DFT results

When the W-H pair (W on Cu's site and interstitial H) in cubic Cu (space group Fm-3m) (108-site supercell, 1.81 Å apart, sharing 3 host neighbours, H beside 3 Cu) is calculated with DFT-r2SCAN, the V_rel(pair) − ΣV_rel(isolated defects) is 1.6 Å³, the maximum host-atom displacement is 0.17 Å, the partial charge on tungsten from Bader analysis is 0.64 e, the minimum W-Cu distance is 2.55 Å, the displacement of W from the ideal lattice site is 0.03 Å and the partial charge on hydrogen from Bader analysis is -0.34 e.
When the W-N pair (W on Al's site and interstitial N) in Al (space group Fm-3m) (108-site supercell, 3.50 Å apart, sharing 2 host neighbours, N beside 4 Al) is calculated with DFT-r2SCAN, the V_rel(pair) − ΣV_rel(isolated defects) is 1.1 Å³, the maximum host-atom displacement is 0.19 Å, the partial charge on tungsten from Bader analysis is -3.96 e, the minimum W-Al distance is 2.72 Å, the displacement of W from the ideal lattice site is 0.09 Å and the partial charge on nitrogen from Bader analysis is -2.46 e.
We ran DFT-r2SCAN on the N-O pair (interstitial N and O off-centre on a vacant Ir site) in cubic Ir (space group Fm-3m) (108-site supercell, 3.11 Å apart, sharing no host neighbours, N beside 4 Ir, O beside 3 Ir) and found that its V_rel(pair) − ΣV_rel(isolated defects) is 0.3 Å³, its maximum host-atom displacement is 0.26 Å, its partial charge on nitrogen from Bader analysis is -0.86 e, its minimum N-Ir distance is 1.90 Å, its partial charge on oxygen from Bader analysis is -0.80 e and its minimum O-Ir distance is 2.00 Å.